First-principles data

Formula & Space group & Case & Functional & Remark & Result \\
\hline
Ti$_{3}$W$_{2}$C$_{4}$N (10$\bar{1}$0) surface & #186 & - & RPBE & on (10−10), nearest to W & activation barrier E$_{a}$ for dissociating gaseous N$_{2}$ on the surface, calculated with the RPBE functional 0.04 eV \\
scandium cobalt silicide Sc$_{2}$Co$_{3}$Si & #194 & (10$\bar{1}$2)-oriented surface & RPBE & on (10−12), next to Co and Sc & activation barrier E$_{a}$ for dissociating gaseous N$_{2}$ on the surface, calculated with the RPBE functional 0.01 eV; DFT-RPBE energy of side-by-side N$_{2}$ dissociation products -1.02 eV \\
La3Ge2Si & Cmcm & (010) surface & RPBE & on (010), with the saddle 0.06 eV below the gas & activation barrier E$_{a}$ for dissociating gaseous N$_{2}$ on the surface, calculated with the RPBE functional 0.00 eV \\
uranium hafnium carbide U$_{3}$Hf$_{5}$C$_{8}$ & #12 & (001)-oriented surface & RPBE & on (001), next to C and U & activation barrier E$_{a}$ for dissociating gaseous N$_{2}$ on the surface, calculated with the RPBE functional 0.58 eV; DFT-RPBE energy of side-by-side N$_{2}$ dissociation products -1.61 eV \\
LaY$_{5}$NiCuGe$_{4}$ (010) surface & #13 & - & RPBE & on (010), next to Cu, La and Y & activation barrier E$_{a}$ for dissociating gaseous N$_{2}$ on the surface, calculated with the RPBE functional 0.02 eV; ΔE‡(N$_{2}$* dissociation, RPBE) 1.35 eV; RPBE transition-state energy for N$_{2}$ dissociation 0.02 eV \\
Er$_{3}$Ru$_{2}$Ge$_{2}$Si (010) surface & #63 & - & RPBE & on (010), with the saddle 0.45 eV below the gas & activation barrier E$_{a}$ for dissociating gaseous N$_{2}$ on the surface, calculated with the RPBE functional 0.00 eV \\
yttrium cobalt boride YCo$_{4}$B & #191 & (10$\bar{1}$0)-oriented surface & RPBE & on the YCo side of (10−10), nearest to Co & activation barrier E$_{a}$ for dissociating gaseous N$_{2}$ on the surface, calculated with the RPBE functional 0.09 eV \\